Simulation summary

vacant O site near the boundary between non-crystalline SiO$_2$ and non-crystalline InGaZnO$_4$ (model 2), 5.4 Å into the amorphous SiO2 from interface 1, total charge 0, reaction: Si-Si + H2S → Si-SH + H-Si by r2SCAN+rVV10 (remark: one path at one site in one model; an end point may not be fully relaxed; the path dips below its start; not checked against measurements) => energy of the initial state relative to the neutral site alone and H2S in the gas -0.23 eV
regular silicon-silicon bond close to the Si(001)/nitrided SiO$_2$ interface, 1.2 Å into the Si from interface 1, total charge 0, reaction: Si-Si + H2S → Si-SH + H-Si by HISS (remark: one path at one site in one model; not checked against measurements) => energy of the initial state relative to the neutral site alone and H2S in the gas 0.11 eV, energy of the transition state relative to the neutral site alone and H2S in the gas 2.27 eV, energy of the final state relative to the neutral site alone and H2S in the gas 1.12 eV